Computed values

AlN in the amorphous state, reaction Al-N + NH3 → Al-NH2 + H-N of one molecule with one Al-N bond, lowest value found among bonds of this type; r²SCAN+rVV10 (remark: this method missed its lab check on reaction energies; a learned potential made the glass; the search is unsure in glasses with a metal; the attacked bond doesn't fully break; includes a lasting rearrangement of the glass); Δ<sub>r</sub>E relative to the infinitely separated molecule and glass, negative if exoergic -0.77 eV
clean (0001) surface of cobalt, I atom (bonded to 3 Co of the surface) of reacted EtI (split into C2H5 (on Co) and I (on Co)), surface coverage 1.19 nm⁻²; RPBE ΔSCF on r²SCAN+rVV10 geometries (remark: its lab check passed, but had no case like this; other products may be lower); I 3d5/2 core-level binding energy relative to E<sub>F</sub> (calibrated against one experimental peak) 619.71 eV
β-ZrF<sub>4</sub>(100) plus one ZrF<sub>4</sub> formula unit, reaction ZrCl3* + F* + SiCl4(g) → ZrCl4* + SiFCl3(g) at the added Zr atom (originally bonded to 6 F), 1.54 nm² supercell; RPBE//r²SCAN+rVV10 (remark: not checked against measurements; a state may be metastable); ΔE<sub>uptake</sub> of the ligand -0.50 eV
O substituting for one Si atom at a depth of 3.8 Å in Co/Si-terminated CoSi<sub>2</sub>(110), O does not stay on-site when relaxed; rev-vdW-DF2; perpendicular height of oxygen measured from the outermost atoms of the clean surface -3.77 Å; O displacement from the ideal lattice site 1.12 Å; d<sub>min</sub>(O–Si) 1.68 Å; d<sub>min</sub>(O–Co) 1.93 Å; Bader charge of the oxygen atom -1.32 e; maximum displacement of the host atoms 0.14 Å
the reaction N2H4* → NH2NH* + H* on Rh(111) precovered with 1.3 acac per nm², 1.57 nm² cell, acac: acetylacetonate; RPBE//rev-vdW-DF2; reaction barrier measured from the adsorbed reactant 0.99 eV; activation energy of the reverse reaction from the separately adsorbed products 1.13 eV
otherwise H-covered Si0.5Ge0.5(001)-2×1, strained to the lattice of Si (−2.0%), reaction Cl* + H* → HCl(g) (recombinative desorption) at neighbouring atoms of two dimers in one row (Si-Cl and Si-H), 2.36 nm² cell; r²SCAN+rVV10 (remark: one random arrangement of the alloy; the saddle may be that of another motion); ZPE correction to E<sub>a</sub> -0.07 eV
HZO in #2, Br<sub>O</sub>, chemically ordered alloy, 2i lattice site, neighbour shell of 1 Hf, 2 Zr and 1 O with mean radius 2.20 Å; DD-RSH-CAM (remark: a lower state may be missing; a further charge may be stable; this method missed its lab check); maximum stable charge state, q<sub>max</sub> 1 e
Gd-doped tetragonal (P42/nmc) HfO<sub>2</sub> with Gd on 6.25% of cation sites and compensating vacancies on 1.56% of O sites, epitaxially strained to the (001) plane of the polar phase at +2% biaxial strain, in its own lowest-energy orientation, single Hf<sub>30</sub>Gd<sub>2</sub>O<sub>63</sub> SQS; r²SCAN+rVV10 (remark: the tetragonal cell is distorted, and is tetragonal only on average); Born effective charge Z* of Gd (average) 3.99 e; Born effective charge Z* of Hf (average) 5.14 e; Born effective charge Z* of O (average) -2.57 e
gas-phase dissociative ionization e⁻ + EtPO3H2 → PO(OH)2⁺ + C2H5 + 2 e⁻, parent molecule: ethylphosphonic acid; CCSD(T)//ωB97X-D3(BJ) (remark: not checked against measurements); thermodynamic energy threshold E<sub>thr</sub> at 0 K 11.96 eV
Al<sub>2</sub>O<sub>3</sub> (amorphous, initially bare) after HF adsorption to a surface coverage of 5.4 per square nanometer, removal of one surface atom as H2O(g), 1.11 nm² supercell; rev-vdW-DF2//r²SCAN+rVV10 (remark: not checked against measurements; a rebuilt layer, which a real surface needn't reach; an upper bound; one patch of a glass that a learned potential made; the slab may be too thin); ΔE<sub>removal</sub> at the most favorable site found, with any ligands drawn from the surface 1.05 eV
reaction TiBr4* + SiCl3* → TiBr3* + SiBrCl3* on Si/Ti-terminated C54-TiSi2(131) (axes a < b < c); optB88-vdW//rev-vdW-DF2 (remark: this method puts whole depositions too far uphill); ΔE<sub>rxn</sub> (species adsorbed separately) 1.53 eV
wurtzite AlN doped with Sc (16.7% of all cation sites), with the dopants restricted to alternating c-planes, single-domain configuration, supercell of Al<sub>40</sub>Sc<sub>8</sub>N<sub>48</sub>, σ<sub>ij</sub> = 0 for all components; r²SCAN+rVV10; clamped-ion piezoelectric constant e33 -0.49 C/m2; e33 − e33^(0), with e33^(0) the clamped-ion term 2.31 C/m2; C33 at fixed internal atomic coordinates 416 GPa
a-InGaZnO (In:Ga:Zn = 2:2:1), O atom (bonded to 2 In and 1 Ga at 1.88 to 2.18 Å), quenched structure 3, no defects; r2SCAN (remark: such values missed their lab check; a learned potential made the glass); ¹⁷O NMR quadrupolar coupling parameter C_Q 4.36 MHz; asymmetry parameter of the nuclear quadrupole interaction 0.02
F_O defect in a-In-Ga-Zn-O with a cation ratio of In:Ga:Zn = 4:2:3, site-averaged; DD-PBE0 (remark: a learned potential made the glass; not checked against measurements; the sites that gave a value needn't be typical); energy change on filling the oxygen vacancy from ½F<sub>2</sub> (charge +2 before and +1 after, Fermi level at the conduction band edge, negative if favourable) -4.76 eV
monoclinic hafnium oxide in #14, Mg<sub>Hf</sub>-H<sub>i</sub>, charge -1, atom: O with 3 Hf at 2.09 to 2.22 Å and 1 Mg at 2.14 Å, 2.1 Å from the defect; r²SCAN ΔSCF (remark: such values missed their lab check); O 1s BE shift referenced to the same crystallographic site in the pristine host -0.63 eV; O 1s core-level shift with respect to the site-averaged pristine bulk value -0.39 eV; O 1s BE shift due to initial-state effects, relative to the same lattice site in the pristine bulk -0.70 eV; final-state term of the O 1s CLS (referenced to the equivalent site in the defect-free bulk) 0.07 eV
wurtzite ZnO with Na on 4.17% of the cation sites and Sc on 4.17% of the cation sites, stress-free, one quasi-random Zn44Na2Sc2O48 cell, uniform polarization reversal through the layered hexagonal structure; LDA (remark: the same calculation in r2SCAN+rVV10 missed its lab check; real films switch at far lower fields); E<sub>c</sub> (intrinsic, max. path slope, forward) 15.2 MV/cm; E<sub>c</sub>,int from the path's maximum slope, backward direction 14.3 MV/cm
4H-silicon carbide, Cl<sub>C</sub>-V<sub>C</sub>, 4H polytype, charge +2, spin 1/2, on the quasi-cubic site of C and the quasi-cubic site of C, about C1 symmetry, nucleus: C with 4 Si at 1.88 to 2.01 Å, 4.62 Å from the atom with the most spin; PBEsol on HSE06 geometries; ¹³C Fermi contact term a 38.3 MHz; ¹³C anisotropic hyperfine parameter b (A∥ = a + 2b) 5.12 MHz; net spin within the atom's Voronoi cell 0.054 electrons
gas-phase dissociation Rh(acac)(C4H6) → Rh(acac) + 1,3-C4H6, acac: acetylacetonato, ligand: butadiene; ωB97M-V//ωB97X-D3(BJ) (remark: not checked against measurements; a ground state's spin is unsure; spin-contaminated); bond cleavage energy at 0 K 2.87 eV
amorphous Si<sub>3</sub>N<sub>4</sub> film surface with NH<sub>2</sub> and NH site densities of 4.3 and 4.3 nm⁻², respectively, reaction N-H* + MoCl5 → N-MoCl4* + HCl at a full inhibitor layer of CF3C2H4SH (bound by CF3C2H4SH + NH2* → C3H4SF3* + NH3; 3.4 per nm²), less one molecule per cell,, in-plane cell area 1.16 nm², pressure of the gas 10 Pa; transition-state theory on rev-vdW-DF2//r²SCAN+rVV10 (remark: not checked against measurements; from a constrained structure, not a true saddle; its edge-sharing tetrahedra may be unusually reactive; one patch of a glass that a learned potential made; the reference layer relaxed to a lower form; the slab has a lower form; with estimated vibrations); log10(r<sub>net</sub> / s⁻¹) per site at 250 °C, competing reactions neglected -2.2; log10(r<sub>net</sub> / s⁻¹) per site at 400 °C, competing reactions neglected -2.2; log10(r<sub>net</sub> / s⁻¹) per site at 550 °C, competing reactions neglected -2.1
W(CO)<sub>3</sub>⁺ + CO + 2e⁻ channel in electron ionization of gas-phase W(CO)<sub>4</sub>; r²SCAN-D4//ωB97X-D3(BJ) (remark: not checked against measurements); thermodynamic energy threshold E<sub>thr</sub> at 0 K 10.32 eV
gas-phase ion-pair formation e⁻ + TiCl(OMe) → Ti(OMe)⁺ + Cl⁻ + e⁻; ωB97M-V//ωB97X-D3(BJ) (remark: not checked against measurements); thermodynamic energy threshold E<sub>thr</sub> at 0 K 7.73 eV
solid Zn(hfac)2, molecular solid, space group C2/c, 4 f.u. per primitive cell, ordered approximation to the disordered crystal; rev-vdW-DF2 (remark: this method missed its lab check on differences between like compounds; probably too high, as the crystal has no thermal expansion or disorder; a very soft mode may overstate the entropy and pressure); ΔS<sub>subl</sub> (T = 298 K, P = 1 bar) 254 J/(mol K)
short-circuited Ru(0001)/Hf<sub>0.5</sub>Zr<sub>0.5</sub>O<sub>2</sub>(111)/Ru(0001) capacitor with a polar Pca2_1 film, 6 cation planes thick, ordered alloy, hcp Ru strained to fit the film, abrupt single-domain model, polarization counted from cubic fluorite, polarized from bottom to top, with one O vacancy just above cation plane 1 from the bottom (by its place in the cubic fluorite), on a site that is fourfold in the bulk, one per 45 Å², neutral cell; r²SCAN+rVV10 (remark: not checked against measurements); distance from the removed atom's site to the nearest zirconium after ionic relaxation 2.20 Å; distance from the removed atom's site to the nearest oxygen after ionic relaxation 2.05 Å; distance from the removed atom's site to the nearest hafnium after ionic relaxation 2.32 Å
atomic hydrogen incorporated interstitially just below the Si-terminated (011) facet of PtSi, axes b < a < c, 1.3 H atoms/nm², most stable site up to 2.37 Å deep; rev-vdW-DF2 (remark: a host atom moved far off its site); perpendicular height of hydrogen measured from the outermost atoms of the clean surface -2.45 Å; d<sub>min</sub>(H–Pt) 1.78 Å; d<sub>min</sub>(H–Si) 2.20 Å; Bader charge of the hydrogen atom -0.03 e